Calculated properties

CaZn2As2 [P-3m1], aluminum-on-zinc substitution
functional: HSE06
transition level above valence band (+1/0): 1.28 eV
transition level below conduction band (+1/0): 0.00 eV

Ni3Pt5 [P4/mmm], (100) surface, a half layer of Ni2Pt2 termination above NiPt3
functional: r²SCAN
work function: 5.1 eV